Relaxed structures from a DFT study of these cases:
- a regular As-As bond with added 2 F near the interface of Al2O3 on As-terminated In0.5Ga0.5As(001)
- a regular As-As bond near the interface of Al2O3 on As-terminated In0.5Ga0.5As(001)

They can include metastable forms and reference structures, such as a clean host or a free molecule. Learned potentials proposed many of the starting structures, and made any amorphous part.

A periodic cell (Al58As56F2Ga24H4In24O81, charge +1, net moment 1 μB), relaxed in r2SCAN:
249
Lattice="11.849 0 0 0 11.7451 0 -0.5169 -0.4714 31.2563" pbc="T T T"
As 4.144 4.691 0.208
As 0.933 0.702 0.258
As 7.97 2.08 0.254
As 8.134 7.717 0.28
As 10.657 4.796 0.403
H 5.252 5.712 0.413
As 0.675 6.465 0.496
As 9.628 9.674 0.639
As 3.501 9.333 0.66
In 11.82 2.73 1.571
In 5.828 8.694 1.554
Ga 2.674 11.441 1.616
Ga 8.551 -0.021 1.731
In 5.745 2.908 1.672
Ga 2.637 5.685 1.9
Ga 9.029 5.896 1.864
In 11.719 8.574 1.876
As 4.146 1.265 3.004
As 10.114 1.341 3.106
As 7.415 4.37 3.107
As 4.22 7.15 3.17
As 7.301 10.132 3.207
As 1.457 4.07 3.293
As 1.425 10.084 3.299
As 10.177 7.24 3.508
Ga 8.723 2.779 4.556
In 5.7 11.62 4.62
In 11.621 11.568 4.649
Ga 2.895 2.674 4.658
In 5.749 5.67 4.671
Ga 2.844 8.59 4.652
In 11.764 5.598 4.758
Ga 8.697 8.698 4.751
As 1.481 1.223 6.099
As 7.377 1.299 6.064
As 4.229 4.137 6.148
As 10.083 4.156 6.128
As 1.516 7.119 6.15
As 7.351 7.15 6.135
As 4.173 10.096 6.112
As 10.098 10.11 6.189
In -0.106 2.706 7.552
In 5.826 2.703 7.622
Ga 2.864 5.635 7.571
Ga 8.745 5.667 7.557
In -0.123 8.579 7.587
In 5.768 8.627 7.574
Ga 2.817 11.52 7.595
Ga 8.728 11.586 7.561
As 10.14 1.242 9.022
As 1.487 4.183 9.021
As 4.233 7.092 9.027
As 7.387 10.089 9.02
As 4.215 1.222 9.072
As 7.418 4.204 9.065
As 10.113 7.1 9.052
As 1.494 10.024 9.07
Ga 2.863 2.74 10.479
Ga 8.822 2.729 10.461
In -0.136 5.6 10.497
In 5.823 5.672 10.533
Ga 2.89 8.532 10.492
Ga 8.698 8.573 10.457
In -0.117 11.515 10.484
In 5.813 11.489 10.539
As 1.478 1.281 11.908
As 1.517 7.042 11.912
As 10.123 9.978 11.933
As 7.433 1.284 11.953
As 10.162 4.101 12.005
As 4.267 4.154 11.987
As 7.387 7.149 12.026
As 4.284 9.951 11.984
Ga 9.054 -0.018 13.207
Ga 2.896 11.534 13.238
In -0.058 8.52 13.341
Ga 2.855 5.594 13.414
Ga 8.748 5.587 13.374
In -0.079 2.648 13.519
In 5.913 2.764 13.508
In 5.776 8.501 13.633
As 1.449 10.163 14.627
As 4.341 1.092 14.726
As 10.276 6.925 14.741
As 1.633 4.042 14.934
As 10.175 1.121 15.04
As 7.424 4.299 15.011
As 4.045 7.072 14.998
As 7.249 9.639 15.535
Ga 2.808 8.889 16.184
Ga 3.058 2.465 16.277
Ga 8.752 2.707 16.342
In 0.028 5.569 16.296
In 5.7 5.72 16.546
Ga 9.384 8.266 16.531
In -0.06 11.258 16.454
In 5.572 11.405 16.556
As 7.172 7.849 17.286
As 0.965 7.761 17.447
As 10.634 3.756 17.645
As 2.033 0.608 17.721
H 8.398 0.239 17.798
As 7.325 1.31 17.78
As 4.596 3.598 17.78
As 10.987 9.302 18.049
As 3.578 10.421 17.972
F 8.67 5.077 18.712
F 4.587 7.821 18.729
H 1.497 7.496 18.837
Al 2.986 4.082 19.427
Al 6.022 8.09 19.618
O 9.553 11.431 19.747
Al -0.136 3.669 19.837
O 1.346 4.72 19.755
O 0.011 1.88 20.029
Al 8.388 6.04 20.048
O 6.644 6.384 19.958
Al 1.623 1.047 20.115
O 6.668 9.712 20.06
Al 7.431 1.761 20.226
O 4.508 0.474 20.303
O 9.239 7.507 20.28
Al 10.348 1.002 20.498
O 9.116 2.327 20.509
O 2.72 2.537 20.455
Al 8.237 10.585 20.485
O 3.728 5.256 20.607
Al 4.448 2.09 20.744
O 6.077 2.837 20.722
Al 5.572 10.979 20.791
O 7.135 0.177 21.018
Al 2.006 5.903 21.06
Al 5.28 6.023 21.055
O 1.276 -0.12 21.332
O 5.12 7.759 21.262
O 11.038 3.964 21.471
O 2.464 7.565 21.455
O 8.563 5.045 21.559
O 0.251 6.453 21.67
Al 9.904 8.246 21.668
Al 9.262 3.429 21.935
O -0.302 8.997 21.926
O 9.052 9.842 21.876
O 4.614 10.222 22.11
Al 3.816 8.553 22.165
O 10.509 0.704 22.269
O 6.129 5.244 22.443
Al 0.698 10.452 22.424
O 4.308 2.778 22.466
Al 6.116 3.431 22.456
O 1.863 4.813 22.515
Al 0.989 7.878 22.468
O 7.748 2.642 22.638
Al 0.053 5.016 22.623
Al 2.658 3.322 22.892
Al 7.853 5.973 22.944
O 9.225 7.206 23.009
O 2.027 9.419 23.032
Al 9.714 10.832 23.201
Al 11.362 1.848 23.34
O 1.194 2.455 23.338
O 10.089 3.072 23.589
O 5.848 0.849 23.73
Al 4.749 11.086 23.669
O 3.983 7.779 23.819
O 11.41 10.757 23.847
O 8.464 0.065 23.988
Al 7.46 1.52 23.976
O 3.501 0.605 24.196
O 1.115 7.432 24.192
O 6.032 3.252 24.299
O 11.382 5.215 24.335
O 7.032 7.107 24.273
O 8.259 4.896 24.38
O 6.103 10.121 24.421
Al 4.61 2.025 24.476
O 9.033 9.488 24.539
Al 8.767 7.766 24.644
O 3.176 3.37 24.668
Al 2.534 8.625 24.671
Al 5.328 7.25 24.816
Al 9.898 4.318 24.878
O 3.731 10.041 24.918
O -0.112 1.432 25.037
Al 7.708 10.516 24.988
Al 6.621 4.702 25.119
Al 1.448 2.413 25.263
O 5.056 5.549 25.324
Al -0.176 -0.269 25.43
Al 0.729 6.145 25.365
Al 2.987 -0.238 25.739
O 7.86 1.703 25.783
Al 3.549 4.688 25.862
O 2.398 5.95 25.965
O 9.533 7.028 25.985
Al 5.307 9.916 26.042
O 1.324 10.771 25.966
O 2.403 1.352 26.342
O 4.909 2.035 26.289
O 0.925 3.715 26.277
O 5.308 8.156 26.348
O 9.82 3.478 26.424
O 2.217 8.485 26.416
O 10.266 0.049 26.502
Al 9.495 1.688 26.589
O 7.111 10.306 26.629
Al 6.537 2.37 26.771
O 6.798 4.133 26.754
O 4.404 11.183 26.926
O 0.24 6.748 26.97
Al 10.524 7.605 27.291
O 11.118 9.292 27.312
Al 1.106 9.598 27.41
O 3.464 3.898 27.485
Al 2.096 7.01 27.535
Al 3.473 2.08 27.58
Al 1.079 3.691 28.012
Al 10.598 10.865 28.027
Al 5.18 7.656 28.07
Al 9.665 3.735 28.285
Al 6.736 4.885 28.348
O 3.809 6.56 28.269
Al 7.677 10.044 28.293
O 6.875 2.046 28.435
O 9.353 1.958 28.358
O 6.566 6.619 28.442
O 8.399 8.489 28.386
O 0.441 11.181 28.399
O 1.828 2.173 28.672
O 11.318 4.143 28.682
O 1.658 5.334 28.724
O 1.724 8.474 28.734
Al 4.731 11.254 28.691
O 8.442 4.937 28.761
O 4.68 9.194 28.808
O 9.03 11.141 28.768
O 4.43 1.375 28.94
O 10.302 6.793 28.878
Al 3.6 4.927 29.006
O 6.527 11.197 29.046
Al 8.414 6.881 29.118
Al 7.979 0.834 29.218
O 5.411 4.131 29.218
O 2.951 11.064 29.217
Al -0.117 5.772 29.342
Al 1.535 0.493 29.387
Al 3.04 9.298 29.619
Al 5.656 2.395 29.718
H 9.54 9.385 30.465

A periodic cell (Al58As56F2Ga24H4In24O81, charge +1, net moment 1 μB), relaxed in r2SCAN:
249
Lattice="11.849 0 0 0 11.7451 0 -0.5169 -0.4714 31.2563" pbc="T T T"
As 0.928 0.698 0.234
As 7.959 2.057 0.241
As 4.14 4.687 0.204
As 8.122 7.719 0.26
As 10.639 4.78 0.395
H 5.249 5.705 0.42
As 0.653 6.456 0.488
As 3.48 9.321 0.639
As 9.613 9.671 0.646
In 11.804 2.715 1.573
In 5.8 8.691 1.563
Ga 2.651 11.427 1.612
In 5.727 2.895 1.685
Ga 8.534 11.712 1.754
Ga 2.618 5.678 1.901
Ga 9.01 5.888 1.855
In 11.695 8.558 1.891
As 4.115 1.254 3.016
As 10.096 1.337 3.122
As 7.396 4.366 3.115
As 4.196 7.146 3.182
As 7.269 10.124 3.223
As 1.429 4.067 3.302
As 1.403 10.08 3.307
As 10.14 7.227 3.517
Ga 8.699 2.776 4.581
In 5.664 11.611 4.646
Ga 2.862 2.669 4.677
In 5.727 5.666 4.689
Ga 2.819 8.588 4.674
In 11.598 11.56 4.674
In 11.729 5.59 4.78
Ga 8.66 8.684 4.777
As 1.446 1.224 6.133
As 7.342 1.295 6.085
As 4.196 4.14 6.164
As 10.043 4.16 6.165
As 1.48 7.12 6.168
As 7.308 7.148 6.181
As 4.135 10.095 6.152
As 10.062 10.103 6.206
In 5.792 2.709 7.647
In 11.697 2.701 7.593
Ga 2.825 5.634 7.593
Ga 8.703 5.666 7.619
In 5.72 8.625 7.634
In 11.692 8.581 7.616
Ga 2.774 11.519 7.646
Ga 8.687 11.573 7.59
As 4.175 1.242 9.109
As 10.092 1.23 9.054
As 1.445 4.191 9.052
As 7.366 4.195 9.125
As 4.151 7.1 9.083
As 10.097 7.106 9.101
As 1.419 10.042 9.127
As 7.356 10.084 9.068
Ga 8.761 2.684 10.518
Ga 2.807 2.75 10.525
Ga 8.709 8.599 10.524
In -0.155 5.605 10.558
In 5.748 5.671 10.576
Ga 2.78 8.528 10.558
In 5.789 11.524 10.575
In 11.647 11.514 10.571
As 7.435 1.239 12.032
As 1.414 1.302 11.962
As 10.155 4.056 12.025
As 7.377 7.127 12.019
As 4.203 9.98 11.967
As 4.153 4.201 12.061
As 1.41 7.061 12.076
As 10.017 10.074 12.051
Ga 8.729 5.53 13.344
Ga 2.817 11.53 13.264
In 5.835 2.729 13.435
In 11.6 8.565 13.448
In 5.837 8.632 13.532
In -0.114 2.647 13.622
Ga 2.793 5.634 13.583
Ga 8.714 11.532 13.622
As 4.256 1.131 14.719
As 1.408 10.128 14.685
As 7.411 4.201 14.945
As 10.079 6.888 14.877
As 4.204 7.156 14.995
As 1.484 4.107 15.143
As 7.416 10.015 15.121
As 10.189 1.185 15.205
Ga 2.905 8.905 16.16
Ga 3.042 2.505 16.303
As 8.257 7.656 16.343
In 5.633 11.447 16.43
Ga 8.768 2.82 16.481
In -0.197 5.603 16.543
In 5.824 5.696 16.472
In 0.002 11.306 16.548
As 1.205 7.681 17.492
H 8.41 0.312 17.798
As 2.154 0.599 17.752
As 7.304 1.35 17.771
As 4.645 3.612 17.776
As 3.726 10.42 17.939
As 9.932 4.468 18.231
F 5.527 7.978 18.2
Ga 9.72 8.307 18.195
As -0.097 9.479 18.52
H 1.973 7.231 18.721
F 8.431 9.649 18.688
Al 2.989 4.045 19.384
O 9.73 -0.213 19.696
O 1.358 4.713 19.727
Al -0.19 3.765 19.848
Al 6.151 8.075 19.752
O 0.043 1.981 19.898
Al 8.614 5.873 19.915
O 6.857 6.38 19.936
Al 1.626 1.09 20.089
O 9.429 7.455 20.058
Al 7.471 1.769 20.189
O 6.659 9.643 20.247
Al 8.347 10.588 20.222
O 4.555 0.452 20.378
O 2.75 2.537 20.444
Al 10.421 1.101 20.471
O 9.135 2.37 20.504
O 3.763 5.227 20.538
Al 4.476 2.084 20.726
O 6.108 2.838 20.706
Al 5.649 10.971 20.835
O 7.234 0.157 20.891
Al 5.36 5.904 20.936
Al 2.039 5.885 21.018
O 5.048 7.636 21.086
O 1.247 -0.048 21.329
O 2.473 7.551 21.404
O 8.652 5.017 21.505
O 11.114 3.886 21.566
O 0.269 6.418 21.65
Al 9.962 8.259 21.567
O 9.134 9.851 21.695
O -0.262 8.971 21.885
Al 9.303 3.393 21.974
Al 3.835 8.514 22.109
O 4.639 10.161 22.103
O 10.528 0.789 22.242
O 4.337 2.782 22.449
Al 6.138 3.394 22.446
O 6.181 5.208 22.361
Al 1.015 7.859 22.433
Al 0.724 10.45 22.372
O 1.939 4.835 22.501
O 7.772 2.633 22.634
Al 0.129 4.996 22.646
Al 2.702 3.334 22.897
Al 7.866 5.949 22.863
O 9.212 7.215 22.85
O 2.048 9.409 22.985
Al 9.722 10.862 23.062
Al 11.392 1.89 23.334
O 1.22 2.507 23.349
O 10.08 3.061 23.649
Al 4.756 11.064 23.643
O 5.868 0.839 23.686
O 4.022 7.762 23.76
O 11.406 10.76 23.762
O 8.483 0.053 23.922
Al 7.485 1.504 23.961
O 3.524 0.592 24.178
O 7.053 7.121 24.171
O 1.152 7.42 24.153
O 6.056 3.243 24.284
O 8.277 4.917 24.341
O 11.416 5.213 24.335
O 9.049 9.473 24.403
O 6.126 10.117 24.386
Al 4.637 2.007 24.467
Al 8.796 7.758 24.527
Al 2.563 8.618 24.631
O 3.221 3.361 24.667
Al 5.367 7.248 24.772
Al 9.915 4.342 24.891
O 3.754 10.022 24.89
Al 7.747 10.494 24.922
O -0.067 1.408 25.008
Al 6.653 4.682 25.107
Al 1.476 2.394 25.264
O 5.097 5.549 25.29
Al 0.754 6.162 25.35
Al -0.173 -0.296 25.363
Al 3.006 -0.259 25.718
O 7.885 1.685 25.761
Al 3.586 4.686 25.852
O 2.416 5.933 25.945
O 9.579 7.037 25.876
O 1.332 10.748 25.908
Al 5.349 9.905 26.011
O 2.436 1.328 26.333
O 4.943 2.01 26.274
O 0.943 3.684 26.282
O 5.343 8.144 26.312
O 9.825 3.488 26.43
O 2.241 8.467 26.377
O 10.286 0.041 26.459
Al 9.521 1.687 26.569
O 7.168 10.284 26.573
O 6.82 4.116 26.74
Al 6.567 2.349 26.762
O 0.251 6.754 26.943
O 4.434 11.158 26.898
Al 10.513 7.605 27.246
O 11.133 9.287 27.267
Al 1.122 9.581 27.366
O 3.503 3.888 27.47
Al 2.114 6.998 27.516
Al 3.501 2.068 27.569
Al 1.093 3.675 28.013
Al 5.198 7.644 28.04
Al 10.631 10.865 27.987
O 3.83 6.543 28.241
Al 7.725 10.021 28.24
O 9.383 1.936 28.342
Al 9.682 3.717 28.297
Al 6.752 4.871 28.339
O 8.449 8.457 28.314
O 6.908 2.031 28.424
O 6.585 6.608 28.416
O 0.476 11.169 28.359
O 1.861 2.163 28.663
O 11.337 4.127 28.688
O 1.672 5.33 28.703
O 1.744 8.467 28.698
O 9.065 11.119 28.738
Al 4.759 11.232 28.665
O 8.456 4.923 28.754
O 10.314 6.772 28.833
O 4.695 9.176 28.783
O 4.465 1.356 28.918
Al 3.622 4.915 28.996
O 6.562 11.164 28.995
Al 8.433 6.87 29.103
Al 8.003 0.805 29.203
O 5.432 4.115 29.214
O 2.978 11.055 29.197
Al -0.104 5.767 29.327
Al 1.557 0.478 29.37
Al 3.054 9.289 29.597
Al 5.685 2.375 29.71
H 9.528 9.406 30.475

A periodic cell (Al58As56F2Ga24H4In24O81, charge +2), relaxed in r2SCAN:
249
Lattice="11.849 0 0 0 11.7451 0 -0.5169 -0.4714 31.2563" pbc="T T T"
As 0.929 0.688 0.24
As 4.141 4.685 0.212
As 7.964 2.049 0.25
As 8.127 7.716 0.265
As 10.639 4.775 0.403
H 5.25 5.703 0.427
As 0.654 6.449 0.493
As 3.485 9.314 0.642
As 9.619 9.667 0.648
In 11.809 2.71 1.572
In 5.809 8.688 1.557
Ga 2.658 11.422 1.611
In 5.731 2.891 1.683
Ga 8.539 11.705 1.757
Ga 2.619 5.674 1.906
Ga 9.014 5.885 1.861
In 11.702 8.555 1.889
As 4.121 1.251 3.018
As 10.102 1.334 3.125
As 7.399 4.362 3.118
As 4.201 7.145 3.182
As 7.277 10.114 3.228
As 1.432 4.061 3.307
As 1.409 10.075 3.308
As 10.147 7.227 3.519
Ga 8.705 2.773 4.576
In 5.673 11.608 4.639
Ga 2.87 2.664 4.675
In 5.73 5.664 4.685
Ga 2.827 8.585 4.67
In 11.606 11.556 4.669
In 11.733 5.588 4.775
Ga 8.67 8.68 4.78
As 1.455 1.217 6.136
As 7.352 1.291 6.084
As 4.204 4.135 6.167
As 10.05 4.157 6.166
As 1.489 7.115 6.166
As 7.32 7.135 6.186
As 4.147 10.091 6.151
As 10.073 10.103 6.21
In 5.802 2.702 7.639
In 11.708 2.701 7.583
Ga 2.832 5.629 7.585
Ga 8.71 5.652 7.622
In 5.737 8.625 7.622
In 11.706 8.579 7.605
Ga 2.791 11.515 7.64
Ga 8.701 11.579 7.585
As 4.191 1.239 9.115
As 10.106 1.236 9.059
As 1.458 4.184 9.054
As 7.381 4.164 9.141
As 4.173 7.091 9.069
As 10.105 7.108 9.093
As 1.44 10.033 9.123
As 7.365 10.094 9.065
Ga 2.823 2.746 10.52
Ga 8.778 2.662 10.547
In -0.162 5.592 10.536
Ga 2.813 8.521 10.533
Ga 8.72 8.608 10.5
In -0.166 11.529 10.548
In 5.753 5.65 10.556
In 5.81 11.53 10.58
As 1.44 1.304 11.971
As 10.155 4.064 12.044
As 1.438 7.042 12.028
As 7.389 7.121 11.985
As 4.222 9.979 11.966
As 10.058 10.074 12.022
As 7.46 1.202 12.098
As 4.176 4.183 12.071
Ga 8.75 5.58 13.34
Ga 2.856 11.538 13.266
In -0.157 8.595 13.376
In 5.877 2.747 13.467
Ga 2.773 5.608 13.546
In 5.841 8.585 13.492
In -0.106 2.647 13.611
Ga 8.828 11.507 13.64
As 4.322 1.1 14.734
As 1.42 10.164 14.683
As 10.13 6.987 14.805
As 4.143 7.187 14.947
As 7.424 4.286 14.989
As 1.474 4.109 15.144
As 7.441 9.942 15.127
As 10.197 1.211 15.231
As 8.299 7.809 16.215
Ga 2.883 8.925 16.164
Ga 3.028 2.46 16.283
In 5.542 5.545 16.366
Ga 8.754 2.854 16.508
In -0.217 5.645 16.527
In 5.664 11.422 16.515
In 0.005 11.316 16.556
As 1.192 7.7 17.495
H 8.461 0.355 17.839
As 2.158 0.583 17.754
As 7.326 1.358 17.803
As 4.621 3.542 17.777
As 3.717 10.396 17.963
As 9.919 4.509 18.222
F 5.572 7.964 18.162
Ga 9.724 8.42 18.162
As -0.07 9.514 18.548
H 1.964 7.232 18.713
F 8.406 9.712 18.65
Al 2.979 4.032 19.392
O 9.743 -0.216 19.702
O 1.352 4.71 19.718
Al 6.145 8.075 19.736
Al -0.202 3.778 19.848
O 0.032 1.994 19.879
Al 8.605 5.897 19.928
O 6.848 6.377 19.918
O 9.405 7.493 20.022
Al 1.606 1.093 20.08
Al 7.457 1.783 20.238
O 6.663 9.639 20.241
Al 8.347 10.599 20.226
O 4.559 0.43 20.378
O 2.753 2.517 20.411
Al 10.417 1.108 20.478
O 9.132 2.381 20.497
O 3.758 5.224 20.519
O 6.065 2.832 20.711
Al 4.449 2.047 20.778
O 7.235 0.155 20.903
Al 5.351 5.907 20.927
Al 5.656 10.959 20.855
Al 2.031 5.884 21.015
O 5.035 7.638 21.064
O 1.23 -0.045 21.317
O 2.468 7.548 21.398
O 8.645 5.029 21.504
O 11.105 3.894 21.563
O 0.262 6.418 21.641
Al 9.953 8.268 21.555
O 9.129 9.858 21.693
O -0.268 8.972 21.874
Al 9.297 3.401 21.976
Al 3.828 8.512 22.109
O 4.642 10.153 22.112
O 10.522 0.805 22.245
O 6.169 5.212 22.352
Al 1.009 7.861 22.428
Al 0.718 10.452 22.37
O 4.305 2.783 22.465
Al 6.116 3.402 22.45
O 1.931 4.836 22.496
O 7.754 2.629 22.606
Al 0.12 5.003 22.649
O 9.203 7.222 22.837
Al 7.853 5.957 22.869
Al 2.688 3.352 22.951
O 2.044 9.41 22.977
Al 9.711 10.859 23.07
Al 11.376 1.896 23.352
O 1.205 2.516 23.373
O 10.064 3.072 23.649
O 5.856 0.846 23.67
Al 4.75 11.062 23.652
O 4.017 7.757 23.756
O 11.4 10.765 23.757
O 8.475 0.061 23.919
Al 7.472 1.511 23.957
O 1.146 7.421 24.148
O 3.517 0.588 24.186
O 7.048 7.134 24.159
O 6.053 3.24 24.28
O 8.263 4.92 24.34
O 11.41 5.216 24.337
O 9.044 9.483 24.397
O 6.124 10.13 24.396
Al 4.629 2.002 24.481
Al 8.792 7.768 24.52
Al 2.558 8.617 24.632
O 3.22 3.365 24.692
Al 5.363 7.248 24.772
Al 9.905 4.353 24.899
O 3.749 10.017 24.892
Al 7.746 10.505 24.932
O -0.089 1.406 25.022
Al 6.647 4.673 25.119
Al 1.455 2.385 25.291
O 5.096 5.548 25.293
Al -0.185 -0.305 25.367
Al 0.743 6.172 25.354
Al 3 -0.266 25.726
O 7.877 1.685 25.759
Al 3.584 4.692 25.872
O 2.405 5.929 25.947
O 9.578 7.039 25.864
O 1.324 10.743 25.905
Al 5.349 9.902 26.019
O 2.431 1.322 26.343
O 4.942 2.004 26.28
O 0.929 3.677 26.3
O 5.341 8.14 26.312
O 9.815 3.489 26.432
O 2.232 8.461 26.377
O 10.27 0.03 26.459
Al 9.518 1.684 26.567
O 7.169 10.278 26.579
O 6.812 4.108 26.75
Al 6.564 2.34 26.775
O 0.24 6.756 26.948
O 4.43 11.153 26.903
Al 10.496 7.608 27.251
O 11.127 9.286 27.267
Al 1.115 9.575 27.367
O 3.501 3.884 27.481
Al 2.105 6.994 27.522
Al 3.495 2.064 27.58
Al 1.086 3.67 28.029
Al 5.194 7.638 28.041
Al 10.627 10.863 27.992
O 3.826 6.536 28.238
Al 7.727 10.011 28.246
O 9.381 1.929 28.34
Al 9.678 3.712 28.301
Al 6.748 4.867 28.348
O 8.458 8.447 28.305
O 6.907 2.025 28.436
O 6.583 6.605 28.421
O 0.472 11.167 28.359
O 1.86 2.159 28.673
O 11.33 4.122 28.7
O 1.666 5.33 28.709
O 1.741 8.463 28.699
O 9.064 11.111 28.748
Al 4.757 11.226 28.671
O 8.452 4.918 28.761
O 10.309 6.767 28.837
O 4.692 9.171 28.784
O 4.464 1.35 28.924
Al 3.62 4.912 29.006
O 6.562 11.156 28.999
Al 8.431 6.863 29.107
Al 8.001 0.795 29.21
O 5.43 4.11 29.224
O 2.976 11.049 29.202
Al -0.109 5.766 29.33
Al 1.555 0.471 29.375
Al 3.051 9.284 29.599
Al 5.682 2.369 29.719
H 9.531 9.402 30.477
